Calculations on a HfO2(010) [Pbca]/monoclinic Sr2B2O5(101) junction with r2SCAN+rVV10 with HSE06 band edges yield a VBM of the film relative to the substrate of 0.80 eV and a CBM of the film relative to the substrate of 0.64 eV. With r2SCAN+rVV10, we obtain for the hexagonal TaSi2(10-10)/orthorhombic Ag2GeS3(100) interface (remark: this method failed a lab check: work of separation) an ideal work of separation (W_sep) of 1.60 J/m². With r2SCAN+rVV10, we obtain for the hexagonal Ti(0001)/cubic TiPtSn(110) interface a minimum atom–atom distance between film and substrate of 2.67 Å and a potential step due to the interface dipole of 0.34 eV. Calculations on an orthorhombic ScAlN2(110) [wurtzite (10-10)]/zinc-blende ZnTe(110) junction with r2SCAN+rVV10 with HSE06 band edges yield a VBM of the film relative to the substrate of -1.66 eV and a CBM of the film relative to the substrate of 0.51 eV. With HSE06 with r2SCAN's spin-orbit shift, we obtain for HfSSe on Mo0.75W0.25Te2 a calculated band gap of the bottom layer of 1.328 eV and a calculated band gap of the top layer of 1.411 eV. Calculations on the interface between TiS and GaAs(100) with r2SCAN with HSE06 band edges (remark: this method failed its lab check) yield a Schottky barrier to the conduction band of 0.74 eV and a Schottky barrier to the valence band of 0.49 eV. With HSE06 with spin–orbit coupling, we obtain for CdS0.8125Se0.1875/InP on InP(110) (remark: this method failed a lab check: barrier for electrons) a CBM of the second layer relative to the first layer of 0.214 eV. Calculations on the fcc Pt(111)/orthorhombic GdAlO3(110) interface with r2SCAN+rVV10 (remark: this method failed a lab check: work of separation) yield an ideal work of separation (W_sep) of 1.44 J/m². Calculations on MoS2/MgAl2S4 bilayer with r2SCAN+rVV10 with HSE06 band edges (remark: this method failed a lab check: barrier for holes) yield a VBM of the bottom layer relative to the top layer of 0.276 eV. Calculations on Fm-3m Ac(110) on R-3c AlF3(10-14) with r2SCAN+rVV10 yield a minimum atom–atom distance between film and substrate of 2.46 Å and a potential step due to the interface dipole of -2.93 eV. Calculations on interstitial O at the C54-TiSi2(111)/Si(001) interface (impurity sheet density 1.12×10¹⁴ cm⁻²) with HSE06 (remark: an idealized interface; the same calculation in r2SCAN failed its lab check) yield an E(interstitial in Si interior) − E(main interface site) of 0.74 eV, an energy of the interstitial configuration at the interface, measured from the primary interface site of 0.00 eV and a relative energy of the interstitial in the interior of C54-TiSi2 (main interface site = 0) of 2.48 eV. Calculations on the interface between NiSb and ZnO(000-1) with r2SCAN with HSE06 band edges (remark: this method failed its lab check) yield a Schottky barrier to the conduction band of 0.38 eV and a Schottky barrier to the valence band of 2.12 eV. With r2SCAN+rVV10, we obtain for R3m KNO3(11-20) on P-3m1 HfS2(0001) an ideal work of separation (W_sep) of 0.20 J/m², a minimum atom–atom distance between film and substrate of 3.04 Å and a potential step due to the interface dipole of 0.05 eV. Calculations on WSeTe on MoTe2 with r2SCAN+rVV10 yield an adhesion energy of 17.33 meV Å⁻², an interlayer distance d of 3.916 Å and an interface dipole barrier of -0.065 eV. With r2SCAN+rVV10 with HSE06 band edges, we obtain for Pnnm FeP2(010) on C2/m Y2Si2O7(110) a VBM of the film relative to the substrate of 2.32 eV and a CBM of the film relative to the substrate of -2.68 eV. With r2SCAN+rVV10, we obtain for SrO-ended cubic perovskite-structured SrTiO3(001) covered by Ir(001) (remark: the interface didn't stay intact; this method failed a lab check: a work of adhesion's change between two substrates) a separation work of 1.22 J/m², an interfacial work of adhesion (bounded above by 2γ of the metal) of 1.22 J/m² and a contact angle (CA) of 131 °.